First-principles data

According to r²SCAN+rVV10, beta-silver orthovanadate has a formation energy of -1.24 eV per atom.

According to DFT (r2SCAN), CaZn$_{7}$O$_{8}$ [P3m1, trigonal] has a hydrostatic piezoelectric coefficient of 1.2 pC/N, a least principal strain coefficient in a field along the polar axis of -7.5 pC/N, a largest piezoelectric shear coefficient of 22.0 pC/N and a largest coupling of a shear thickness vibration of 18.9 %.

At the r²SCAN+rVV10 level, Sb$_{3}$TeSe$_{2}$(0001) [P$\bar{3}$m1, trigonal] shows a surface energy of 0.17 J/m².

At the r²SCANh level, m-Nb$_{12}$O$_{29}$ (remark: the magnetic order is undecided) shows a net magnetic moment of 0.04 μB per atom.